First-principles data

Calculations on tetragonal intermetallic HfZn2Sn in P4/mmm, no. 123 with r²SCAN yield an ωp (E ∥ a) of 6.0 eV and a c-axis plasma frequency of 5.8 eV. Calculations on orthorhombic LaRu2B2 (lanthanum ruthenium boride) in Fddd, no. 70 with r²SCAN yield a ħω_p of 2.8 eV, an rms electron speed at EF of 0.34 ×10⁶ m/s, a sum of the spin-up and spin-down DOS at the Fermi energy of 0.38 per eV per atom, a λep of 0.40, a λtr of 0.42 and a phonon energy at which the cumulative transport electron-phonon coupling reaches half its total of 18 meV. With r²SCAN, we obtain for orthorhombic intermetallic Ca2Cu2Ga in Immm, no. 71 an ωp (E ∥ a) of 5.9 eV, a Drude plasma frequency along b of 4.3 eV and a c-axis plasma frequency of 2.7 eV. With r²SCAN, we obtain for tetragonal Hf4AlAs (hafnium aluminum arsenide) in I422, no. 97 a ħω_p of 2.9 eV, an rms electron speed at EF of 0.44 ×10⁶ m/s, a sum of the spin-up and spin-down DOS at the Fermi energy of 0.31 per eV per atom, a λep of 0.23, a λtr of 0.23 and a phonon energy at which the cumulative transport electron-phonon coupling reaches half its total of 13 meV.